a-SiO2, one HF molecule, at one cell's limiting aperture, a ring window of 10 Si and 10 O atoms, centered 2.52 Å from the closest atom of the undeformed glass, nearest contact H–O 2.42 Å by r2SCAN on r2SCAN+rVV10 geometries (remark: not checked against measurements; a learned potential made the glass; a lower path may be missing) -> permeation activation energy EP (maximum along the most favorable pathway through the glass, measured from the free gas) -0.13 eV, overall diffusion barrier along the optimal minimum-energy path (MEP) through the glass, referenced to the lowest-energy site 0.22 eV
amorphous In-Zn oxide (In:Zn = 1:1), O atom (neighbours In at 2.10 Å (which has 5 O), Zn at 2.11 Å (4 O), In at 2.17 Å (6 O), In at 2.25 Å (5 O); 2.44 Å from the defect) at an O vacancy holding two H (charge +1; as two H on metals; the missing O was bonded to 2 In and 1 Zn; nearest metals Zn at 1.8 Å, In at 2.1 Å, In at 2.2 Å, In at 3.2 Å and In at 3.4 Å) by LAK on r2SCAN geometries (remark: a learned potential made the glass; the structure isn't a minimum in HSE06; this form is never the stable one in HSE06) -> spin-up minus spin-down s-electron count in the atomic PAW sphere 0.002 electrons, spin-up minus spin-down p occupancy of the atom's PAW sphere 0.064 electrons
TiN (space group Fm-3m), in tension along [110], other stresses relaxed by r2SCAN meta-GGA -> σ_true at 1% tensile strain 4.73 GPa, σ_true at 2.5% tensile strain 11.3 GPa, σ_true at 5% tensile strain 20.9 GPa, σ_true at 7.5% tensile strain 29.2 GPa, σ_true at 10% tensile strain 36.1 GPa, σ_true at 12.5% tensile strain 41.8 GPa
gaseous Si(allyl)F3, name: (allyl)trifluorosilane by ωB97M-V//ωB97X-D3(BJ) -> energy change on structural relaxation of the cation after vertical ionization -0.52 eV
the gas-phase reaction GaCl2(NiPr2) → GaCl2(NHiPr) + propene by PBE0-D3(BJ) -> magnitude of the imaginary frequency at the transition state 1154 1/cm, TS C-H bond distance (cleaving bond) 1.704 Å, TS N-C bond distance (cleaving bond) 1.589 Å, transition-state N-H bond length (bond being formed) 1.147 Å
C4H5O5⁻ in aqueous solution, singlet, closed by a hydrogen bond from an acidic OH to another of its oxygens, protonated at alcohol O and carboxyl O; ligand, in any protonation state: L-malate by ωB97M-V/SMD//B3LYP-D4 with no outer waters -> E_HOMO -9.997 eV, E(LUMO) (may correspond to a diffuse state) 1.017 eV, gas-to-solution transfer energy (continuum solvent model) -231.7 kJ/mol, dipole moment in the center-of-mass frame 2.91 D
reaction [Ru(NH3)5(H2O)]²⁺ + NH3 ⇌ [Ru(NH3)6]²⁺ + H2O in aqueous solution by r2SCAN-D4/SMD//B3LYP-D4 with 12 explicit outer waters (remark: the same calculation in ωB97M-V/SMD missed its lab check; the method's mean absolute error on like measurements is 1.9 log units) -> log₁₀ K_bind (25 °C) 5.8
Cu(111) (clean surface), C atom (in C2H5Zn; bonded to 2 H, C and Zn) of reacted ZnEt2 (split into C2H5Zn (on Cu) and C2H5 (on Cu)), coverage 0.67 × 10¹⁴ cm⁻² by r2SCAN+rVV10 (remark: other products may be lower) -> internuclear distance of the carbon-hydrogen bond 1.09 Å, r(C-C) 1.53 Å, internuclear distance of the carbon-zinc bond 1.96 Å, height above the topmost non-hydrogen atom of the adsorbate-free surface 3.9 Å